Calculated properties

Q: What does DFT-PBEsol give for BaSn₃ (0001) in P6₃/mmc, No. 194 (8.1 Å thin film)?
A: The avg. NN distance r_NN is 3.179 angstrom, the extent of the slab's atomic coordinates along the surface normal is 5.174 angstrom and the shortest nearest-neighbor distance is 3.039 angstrom.

Q: What does DFT-r2SCAN give for TiMoN (110) in I4₁md, No. 109 (5.9 Å thin film)?
A: The calculated bandgap energy is 0.00 eV.

Task: estimate the DFT-PBEsol result for the (001) surface of Ta2V in Fmmm (13.3 Å film).
Answer: work function Φ 4.88 eV

Task: estimate the HSE06@PBE result for Cs₂Au₂Br₃Cl₃ (110) in Fmm2, No. 42 (4.0 Å thin film) (remark: doubtful: the k-mesh, or the interpolation on it, may be too coarse).
Answer: CBM depth below vacuum 4.62 eV